First-principles data

* adsorbed PF3 on silicon-terminated MoSi2(10-11) (hexagonal polymorph): detailed balance with unit sticking on r2SCAN+rVV10//rev-vdW-DF2 (remark: the same calculation in rev-vdW-DF2 missed its lab check on binding energies) log10 of the thermal desorption rate constant k_des in s⁻¹ at 200 °C 3.3, log10 of the thermal desorption rate constant k_des in s⁻¹ at 300 °C 5.7, log10 of the thermal desorption rate constant k_des in s⁻¹ at 400 °C 7.3
* BH2F adsorbed on the Mo (321) facet: detailed balance with unit sticking on optB88-vdW//rev-vdW-DF2 (remark: the same calculation in rev-vdW-DF2 missed its lab check on binding energies) log10 of the thermal desorption rate constant k_des in s⁻¹ at 200 °C -3.0, log10 of the thermal desorption rate constant k_des in s⁻¹ at 300 °C 0.4, log10 of the thermal desorption rate constant k_des in s⁻¹ at 400 °C 2.8
* Si2Cl6 adsorbed on Si-terminated PtSi(011) (axes b < a < c): detailed balance with unit sticking on r2SCAN+rVV10//rev-vdW-DF2 (remark: the same calculation in rev-vdW-DF2 missed its lab check on binding energies) log10 of the thermal desorption rate constant k_des in s⁻¹ at 200 °C 11.5, log10 of the thermal desorption rate constant k_des in s⁻¹ at 300 °C 12.3, log10 of the thermal desorption rate constant k_des in s⁻¹ at 400 °C 12.9
* SiF2 adsorbed on Ir(211): detailed balance with unit sticking on optB88-vdW//rev-vdW-DF2 (remark: the same calculation in rev-vdW-DF2 missed its lab check on binding energies) log10 of the thermal desorption rate constant k_des in s⁻¹ at 200 °C -17.5, log10 of the thermal desorption rate constant k_des in s⁻¹ at 300 °C -11.6, log10 of the thermal desorption rate constant k_des in s⁻¹ at 400 °C -7.4